First-principles data

GdScSi in P4/nmm / r2SCAN+rVV10 / magnetic moment 2.94 μB per atom
Na2AgCd2O2F3 in P4/nmm / DFT-r2SCAN / magnetic moment 0.00 μB per atom
ScMn4P2 in P4_2/mnm / DFT-r2SCAN / magnetic moment 0.00 μB per atom
BaMg2Ga2N4 in Cm / DFT-r2SCAN / magnetic moment 0.00 μB per atom
Li4IrO4 in Pmmm / DFT-HSE06 / magnetic moment 0.00 μB per atom
LaSnTe in I4/mmm / DFT-PBE / magnetic moment 0.00 μB per atom
K5AuAs2 in P6_3/mmc / DFT-PBE / magnetic moment 0.00 μB per atom
LaAuTe in F-43m / DFT-PBE / magnetic moment 0.00 μB per atom
CsK3Pd2H4 in P4/mmm / DFT-r2SCAN / magnetic moment 0.00 μB per atom
Cs7Fe4As4Cl5 in P4/mmm / DFT-r2SCAN / magnetic moment 0.00 μB per atom
L-SbOF in Pnma / r2SCAN+rVV10 / magnetic moment 0.00 μB per atom
Rb5Nb4VO15 in Pm / r2SCAN+rVV10 / magnetic moment 0.00 μB per atom
Ba2PbWO6 in I4/m / DFT-r2SCAN / magnetic moment 0.00 μB per atom
CsMnF2 in P4/mmm / r2SCAN+U / magnetic moment 0.00 μB per atom
ramsdellite TiO2 in Pnma / DFT-r2SCAN / magnetic moment 0.00 μB per atom
YbGa2 in P6_3/mmc / DFT-r2SCAN / magnetic moment 0.00 μB per atom
EuBiGeO6 in P312 / r2SCAN+rVV10 / magnetic moment 0.67 μB per atom
PaPtGe in P3m1 / DFT-r2SCAN / magnetic moment 0.00 μB per atom
Li5Nd2Zn3Sb6 in R3m / DFT-r2SCAN (remark: 4f moments left out) / magnetic moment 0.00 μB per atom
Gd2YAl3WO12 in P1 / r2SCAN+U (remark: the magnetic order is undecided) / magnetic moment 0.74 μB per atom
PbHgOCl2 in Pmma / DFT-HSE06 / magnetic moment 0.00 μB per atom
PbBiO2F in Pnma / r2SCAN+rVV10 / magnetic moment 0.00 μB per atom
Li5BiI4 in P2_1/m / r2SCAN+D4 / magnetic moment 0.00 μB per atom
KPdCrF6 in Pmmm / r2SCAN+U / magnetic moment 0.00 μB per atom
La2O2Cl in I4/mmm / r2SCAN+rVV10 / magnetic moment 0.00 μB per atom
3R-MoTe2 / r2SCAN+D4 / magnetic moment 0.00 μB per atom
KCaInSb2 in I-4m2 / HSEsol / magnetic moment 0.00 μB per atom
Ca4NiCo2O9 in P1 / DFT-r2SCAN / magnetic moment 0.00 μB per atom
Ca2CoRuO6 in P21/c / DFT-r2SCAN / magnetic moment 0.30 μB per atom
Ca5Sb3 in P6_3/mcm / r2SCAN+rVV10 / magnetic moment 0.12 μB per atom
CaY2Te4 in P-3m1 / r2SCAN+rVV10 / magnetic moment 0.00 μB per atom
BaSrS2 in R-3m / r2SCANh / magnetic moment 0.00 μB per atom